First-principles data

Task: estimate the LDA result for RuAg2SOF4 in Cm (remark: doubtful: it relaxed to a cell whose proportions differ from the given one's by over 8%).
Answer: ΔH_mix relative to RuAg2O2F4 (C2/m) and RuAg2S2F4 (C2/m) 52.15 meV atom⁻¹